First-principles data

Task: estimate the r2SCAN+rVV10 result for the reaction Ni* + 2 Cl* + 2 NH3(g) → Ni vacancy + NiCl2(NH3)2(g) at a top Ni atom (originally bonded to 5 Cl) on NiCl$_{2}$(10-14) surface (1.44 nm² cell) (remark: not checked against measurements; another spin state is close in energy).
Answer: net reaction energy per atom removed 0.94 eV

Q: What does RPBE ΔSCF on r2SCAN+rVV10 geometries give for a Ru atom (in C8H10O2Ru; bonded to 6 C, and to O and 2 Mo of the surface) of reacted tricarbonyl(2,3-dimethylbutadiene)ruthenium (split into C8H10O2Ru (on Mo and O) and CO (on Mo)) on Mo(110)-(2×1) with 0.5 ML of O in threefold hollow sites (coverage 0.89 per nm²) (remark: not checked against measurements; other products may be lower; less sure for a transition metal in a compound)?
A: The core-level Ru 3d5/2 binding-energy shift (relative to Ru bonded to 7 C in gaseous Ru(dmbd)(CO)3, after adding the adsorbate-free surface's work function) is -1.72 eV.

Task: estimate the r2SCAN + T-matrix and Boltzmann transport result for Nb on In's site in zinc-blende InP [F-43m] (charge +2, no free-carrier scattering) (remark: this method missed its lab check on dopants that give free carriers; the defect's scattering is probably a little low).
Answer: defect concentration n$_{d}$ that lowers κ$_{L}$ by 10% at 300 K 3.8e+18 per cm³ and defect concentration n$_{d}$ that lowers κ$_{L}$ by 50% at 300 K 5.1e+19 per cm³

Task: estimate the rev-vdW-DF2 result for HCl adsorbed on Al-terminated θ-CuAl2(001) (remark: this method missed its lab check; some starts fell apart, so it may be short-lived).
Answer: E$_{ads}$ (negative if bound) -0.23 eV

Task: estimate the transition-state theory on rev-vdW-DF2//r2SCAN+rVV10 result for the reaction O-H* + HfCl4 → O-HfCl3* + HCl at a full inhibitor layer of butylphosphonic acid (bound by BuPO3H2 + OH* → PC4H10O3* + H2O; 3.3 per nm²), less one molecule per cell, on amorphous HfO$_{2}$ surface bearing 6.7 OH groups per nm² (1.19 nm² cell, gas at 10 Pa) (remark: not checked against measurements; an unconfirmed saddle; one patch of a glass that a learned potential made; with estimated vibrations).
Answer: log₁₀ of the net reaction rate per surface site (s⁻¹) at 150 °C, side reactions ignored 4.2, log₁₀ of the net reaction rate per surface site (s⁻¹) at 250 °C, side reactions ignored 4.1 and log₁₀ of the net reaction rate per surface site (s⁻¹) at 350 °C, side reactions ignored 4.1

Task: estimate the rev-vdW-DF2 result for HF* on γ-TiAl(110) with Al termination (remark: some starts fell apart, so it may be short-lived).
Answer: ΔZPVE on adsorption 0.02 eV, adsorbate net charge from Bader charge analysis -0.12 e, work function shift on adsorption at 1 adsorbate per 1.37 nm² 0.40 eV and maximum harmonic vibrational wavenumber of the adsorbate 3505 1/cm

Task: estimate the ωB97M-V/SMD//B3LYP-D4 result for the aqueous cleavage of the Sn-O bond of Sn(OH)3-OGa(OH)2(H2O) (a cluster model of an oxide of In, Ga, Zn or Sn, such as IGZO or ITO) by H2O2 (keeping its O-O bond) (3 further explicit waters, etchant at 1 mol/L, an alternative to the lowest path found, a path on which the metal first binds the new group) (remark: this method missed its lab check; the metal has fewer neighbors than in many solids, so may react far more easily than its film; the metal may hold too few waters; ωB97M-V's barriers on metals are below measured ones; forms with a further bridge, which can be much lower, were left out).
Answer: free energy of activation ΔG$_{act}$ (25 °C, max. rise from reactants or any prior minimum) 58.4 kJ/mol

Q: What does HSE06 (relaxed in HSE06) give for amorphous indium gallium zinc oxide (In:Ga:Zn = 1:3:2 in atomic ratio) with interstitial hydrogen (168-atom sample no. 1, Fermi level at the conduction band minimum, against ½H2) (remark: a learned potential made the glass; not checked against measurements; includes a lasting rearrangement of the glass)?
A: The formation energy of a hydroxyl with two nearby trapped electrons at the most stable site in charge state -1 is -0.07 eV.

Task: estimate the DFT-r2SCAN result for LiAg$_{2}$Al [Fm-3m] (remark: not checked against measurements).
Answer: open-sheet share of the Fermi surface area 87 % and closed hole pocket share of the Fermi surface area 13 %

Q: What does r2SCAN on r2SCAN+rVV10 geometries give for a C atom (in C2H6Al; bonded to 3 H and Al; C-Al 2.00 Å) of reacted AlMe2Cl (split into C2H6Al (on O) and Cl (on Zn)) on (0001) face of wurtzite-structure ZnO after hydroxylation, carrying 5.6 OH bridges per nm² (coverage 0.92 per nm²) (remark: the slab has an unscreened polarization field; other products may be lower)?
A: The atoms-in-molecules (AIM) charge on C in the ground state is -0.70 e, the Bader charge of C with the core hole (hole charge included) is -1.32 e and the screening electrons gained by the adsorbate with the core hole (Bader count, which overstates charge transfer) is 0.17.

Task: estimate the r2SCAN-D4//ωB97X-D3(BJ) result for the gas-phase dissociative electron attachment e⁻ + MoCp2F → MoCp2 + F⁻ (remark: not checked against measurements).
Answer: thermodynamic threshold energy at 0 K 1.33 eV

Q: What does r2SCAN-D4//ωB97X-D3(BJ) give for the gas-phase reaction MoOCl4 + Si(OH)2(OSiH3)2 → MoO(OSi(OH)(OSiH3)2)Cl3 + HCl (second reactant: a molecular model of a geminal silanol; surface modeled: silica) (remark: not checked against measurements)?
A: The enthalpic barrier at 298 K from infinitely separated reactants along the singlet reaction path is -1.6 kJ/mol.